crystal & symmetry & system & functional & isomer shift against a source of ¹⁸⁹Ir (Os) [mm/s] \\
\hline
monoclinic Eu$_3$Os$_2$O$_{10}$ & #12 & 189Os Mössbauer parameters & DFT (r2SCAN) & -1.20 \\